Calculations on the (001) surface of In4 Ta11 (P2/m) with r²SCAN (remark: on the first side of (001), next to Ta) yield an activation barrier E_a for H2(ads) dissociation calculated with the r2SCAN functional of 0.04 eV, an E_FS(H2 dissociation, adjacent fragments, r²SCAN) of -2.26 eV and a transition-state (TS) energy for H2 splitting at the r2SCAN level of -0.60 eV. Calculations on the (101) surface of Ni1 Si1 Y1 (Pnma) with r²SCAN (remark: on (101), next to Y) yield an activation barrier E_a for H2(ads) dissociation calculated with the r2SCAN functional of 0.10 eV and a transition-state (TS) energy for H2 splitting at the r2SCAN level of -0.07 eV.